Computed values

At the rev-vdW-DF2 level, the reaction SiH2F2* → SiH2F* + F* on Si-terminated Mo5Si3(110) (remark: it probably has a faster way to split) shows a fluorine-silicon distance in the activated complex (bond being broken) of 2.43 Å, a rigid-slab imaginary frequency at the first-order saddle point, given as a positive number of 129 cm^-1, a net Bader charge of the adsorbate at the transition state of -1.00 e and an E_ZPE(TS) − E_ZPE(IS) of -0.06 eV. According to r2SCAN, Co at the La position (Co_La) in hexagonal La₂O₃ (total spin moment of 2 μB in the -2 charge state and 1 μB in the -3 charge state) (remark: it has rearranged away from the named sites; a real capture probably passes through an excited state; from an extrapolated curve; such barriers missed their lab check, and real ones can be far lower) has a Marcus barrier for electron capture in charge state -2 of 0.19 eV. According to PW6B95-D3(BJ)//ωB97X-D3(BJ), the vapor-phase abstraction reaction of Al(CH₃)₂Cl with oxygen atoms producing Al(CH₂)(CH₃)Cl and OH has a ΔH of reaction at 298 K of -13.7 kJ mol⁻¹. At the PBE0-D3(BJ)/SMD//B3LYP-D4 level, the reaction CH₃C(O)OOH + GeF₂(OH)(GeH₃) → CH₃COOH + GeF₂(OH)(OGeH₃) in aqueous solution (in pure water, 1 M undissociated molecules, continuum solvation only) (remark: checked against only a few measurements) shows a ΔG of reaction (25 °C) of -326.3 kJ mol⁻¹. At the LAK on r2SCAN geometries level, an O atom (bonded to 3 In and 1 Zn; 3.35 Å from the defect) at an O vacancy (charge 0; the missing O was bonded to 3 In; nearest metals In at 1.7 Å, In at 2.1 Å, In at 3.4 Å, In at 3.6 Å and In at 3.8 Å) in amorphous In-Zn oxide (In:Zn = 2:1) (remark: such values missed their lab check; a learned potential made the glass; it may ionize in a larger cell) shows a C_Q (e²qQ/h) of ¹⁷O of -1.82 MHz. At the r2SCAN+rVV10 level, the etch step (*N)SiF3 + Cl(g) → *N• + SiClF3(g) (Cl• breaking the last Si-N back bond, from the Si side; once the site has reacted with 2 HF) on amorphous Si3N4 with 4.3 F and 4.3 NH per nm² (1.16 nm² cell, Si site starting with 1.57, 1.58 and 1.58 Å bonds to F and one 1.67 Å bond to N) (remark: not checked against measurements; its edge-sharing tetrahedra may be unusually reactive; one patch of a glass that a learned potential made; one site of one small amorphous model; the product is barely a minimum; the surface is metastable, as it has a lower form) shows a reaction energy of the product desorption step of 0.47 eV. At the HSE06 on r2SCAN+rVV10 geometries level, polar orthorhombic Hf₀.₅Zr₀.₅O₂ (space group Pca2_1) with 6.25% of the cations replaced by Y and 3.12% of the anions replaced by H (zero stress, single Hf₁₅Zr₁₅Y₂O₆₂H₂ SQS, homogeneous polarization switching via the tetragonal phase) shows a calculated energy gap (at the transition state) of 5.73 eV. At the r2SCAN+rVV10 level, the removal of one surface atom as SiCl(g) on initially bare Si0.5Ge0.5(100), with buckled dimers (p(2×2)), after adsorbing 6.5 Cl per nm² (1.23 nm² cell) (remark: not checked against measurements; an upper bound; one random arrangement of the alloy) shows a removal energy at the easiest site found, with any ligands taken from the surface of 5.52 eV. According to r2SCAN on HSE06 geometries, a C–C defect pair (C_O–C_O) in ordered Hf₀.₅Zr₀.₅O₂ in Pc, No. 7 (polar orthorhombic phase, Hf and Zr in alternate (001) planes, charge -1, spin 1/2, on the O site with 2 Hf and 2 Zr at a mean 2.19 Å and the O site with 2 Hf and 2 Zr at a mean 2.19 Å, about C1 symmetry, nucleus: Hf with 6 O at 2.04 to 2.28 Å and 1 C at 2.48 Å, 3.55 Å from the atom with the most spin, mean of 2 alike) (remark: hardly checked against measurements for such a metal; this charge is never the stable one; the orbital term is left out, and may be large; the isotropic part lacks core polarization) has an A_iso(¹⁷⁷Hf) of 73.5 MHz and an axial part (A∥ − A_iso)/2 of the ¹⁷⁷Hf hyperfine tensor of 5.03 MHz. At the RPBE//rev-vdW-DF2 level, the reaction AlH(CH3)2Cl* + Cu* → Al(CH3)2Cl* + CuH* on Al/Cu-terminated θ-CuAl2(101) (remark: a bond is so stretched that an adsorbate may be little more than its pieces; the saddle has no imaginary mode on a rigid slab) shows an Ea relative to separately adsorbed reactants of 0.38 eV. According to PBEsol on HSE06 geometries, Ti on Hf's site next to Y on Hf's site in HfO2 in Pca21 (charge 0, spin 1/2, about C1 symmetry, nucleus: Hf with 7 O at 2.03 to 2.25 Å, 2.25 Å from the atom with the most spin) (remark: a lower, rearranged state exists; the electron may be partly the host's own) has an atomic spin population (Voronoi partitioning) of -0.004 electrons. At the HSE06 ΔSCF on r2SCAN+rVV10 geometries level, an F atom (bonded to 2 Al of the surface) of reacted PF5 (split into F4HOP (with OH from the slab, with no bond to the surface) and F (on Al)) on hydroxylated α-Al2O3(0001), with 15.3 bridging OH per nm² (coverage 0.73 per nm²) (remark: not checked against measurements; other products may be lower) shows a ΔBE F 1s vs. gaseous PF₅ reference averaged over 5 F atoms bonded to P of -5.49 eV. According to r2SCAN+rVV10 on rescaled rev-vdW-DF2 geometries, N absorbed interstitially just under the Si-terminated PtSi(011) surface (lattice parameters ordered b < a < c, 1.3 atoms nm⁻² N, minimum-energy site 2.37–4.73 Å into the slab) (remark: the same calculation in rev-vdW-DF2 missed its lab check on pure metals; reference state: metastable, as a structure with a displaced host atom lies lower) has an energy relative to adsorbed N of 0.18 eV. According to HSE06 ΔSCF on r2SCAN geometries, Ir on Si's site in 4H-SiC in P63mc (4H polytype, charge +1, on the Si site with 4 C at 1.88 to 1.89 Å, atom: Si with 4 C at 1.87 to 1.90 Å, 3.1 Å from the defect) (remark: such values missed their lab check; the frozen core may make Si's shifts 10 to 20% too large) has a Si 2p BE shift referenced to the same crystallographic site in the pristine host of 0.35 eV and a Si 2p BE shift referenced to the mean over Si sites in the pristine host of 0.33 eV. At the HSE06+D3(BJ)//r2SCAN+rVV10 level, a single Au atom adsorbed on monolayer 1T-ZrS₂ (remark: the same calculation in r2SCAN+rVV10 missed its lab check on metal adatoms; the program warned about an electronic state; may depend on the cell and k-mesh) shows an adatom adsorption energy E_ads (gas-phase atom as zero, negative if bound) of -1.478 eV. According to PBEsol ΔSCF on r2SCAN+rVV10 geometries, a Cl atom (bonded to Ta of the surface) of reacted InCl3 (split into Cl2In (on Ta) and Cl (on Ta)) on distorted, bare (100) slab of cubic TaN (areal coverage of 0.65 per square nanometer) (remark: not checked against measurements; the thin slab distorts; the surface is metastable, as it has a lower form; the slab is probably too thin, so it may be 0.4 eV off; other products may be lower) has a Cl 2p3/2 BE shift (after adding the work function of the surface without adsorbates, reference: Cl attached to In in InCl₃ vapor) of -4.08 eV. At the HSE06 on r2SCAN geometries level, an In atom (bonded to 4 O; to 5 O without the defect; 2.02 Å from the defect) at an O vacancy (charge +2; the missing O was bonded to 2 In and 1 Ga; nearest metals Ga at 1.8 Å, In at 2.0 Å, In at 2.5 Å, In at 3.4 Å and Zn at 3.5 Å) in amorphous In-Ga-Zn oxide (In:Ga:Zn = 3:1:1) (remark: such values missed their lab check, which had only other elements; a learned potential made the glass; includes a lasting rearrangement of the glass) shows a ¹¹⁵In quadrupolar coupling constant C_Q of -445 MHz. According to HSE06 on r2SCAN geometries, a Ga atom (with a share of the trapped electrons; neighbours O at 1.87, 1.89 and 1.91 Å; nearest metal Ga at 2.42 Å; 1.74 Å from the defect) at an O vacancy holding one H (charge -1; as H on metal; the missing O was bonded to 3 Ga; nearest metals Ga at 1.5 Å, Ga at 1.7 Å, Ga at 2.1 Å, Zn at 3.6 Å and Ga at 3.6 Å) in amorphous gallium-zinc oxide (2:1 Ga:Zn) (remark: such values missed their lab check; a learned potential made the glass; metals trap two of the electrons) has a C_Q (e²qQ/h) of ⁷¹Ga of -19.2 MHz and an asymmetry parameter η of the electric field gradient tensor of 0.42. At the rev-vdW-DF2//r2SCAN+rVV10 level, the etch step (*O)3SiCl + HF(g) + HF(g) → (*O)2SiClF + *OH + HF(g) (HF breaking the Si-O back bond, with a second HF as the proton's relay) on SiO₂(101) (α-cristobalite, 4.9 Cl/nm²) (cell area 1.63 nm²) (remark: r2SCAN+rVV10 missed its lab check on barriers) shows an E(TS) − E(adsorbed reactants) of 1.02 eV, an ETS (relative to separated reactants) of 0.46 eV and a reverse energy barrier ΔE‡ relative to an intermediate of 0.07 eV. At the r2SCAN on HSE06 geometries level, a Ti–La defect pair (Ti_Zr–La_Zr) in monoclinic ZrO₂ (charge 0, spin 1/2, about C1 symmetry, nucleus: Zr with 7 O at 2.01 to 2.35 Å, 2.16 Å from the atom with the most spin) (remark: a lower, rearranged state exists) shows a CQ(⁹¹Zr) of -24.8 MHz and an atomic spin population (Voronoi partitioning) of -0.005 electrons. According to r2SCAN, a free-standing 3 nm thick (10-10) film of Pd2Al3 in P-3m1 (25 atomic layers, both faces Al-terminated) (remark: this method missed its lab check on elements' work functions) has a work function Φ of 4.06 eV. According to RPBE//rev-vdW-DF2, O2 adsorbed on Rh(211) precovered with 1.7 (EtCp) per nm² (1.78 nm² cell) (remark: the same calculation in rev-vdW-DF2 missed its lab check on clean surfaces; it may split as it lands) has a surface binding energy of the adsorbate, Eb (negative if bound) of -1.74 eV. At the rev-vdW-DF2 level, the band of the Al-N stretch of NH3 bonded to Al (mixed with the motion of the slab's own bonds; wag of NH2 bonded to Al; 5 modes per cell) on AlN(0001) surface with 75% of the surface Al sites terminated by NH₂ and 25% by NH₃ (1.0 nm² surface cell) (remark: the slab has an unscreened polarization field) shows an intensity-weighted mean harmonic frequency of 573 cm^-1. According to rev-vdW-DF2, the H-elimination step Mo((CH₃)₃CN)2(N(CH₃)₂)2* → Mo((CH₃)₃CN)2(CH₃NCH₂)(N(CH₃)₂)* + H* on an Mo(110) surface carrying 14.3 Zn atoms nm⁻² (supercell area of 1.75 nm²) (remark: this method missed its lab check on clean surfaces' barriers) has a barrier height from the adsorbed reactant to the transition state of 1.53 eV and a transition-state energy relative to the gas-phase reactant of 0.34 eV.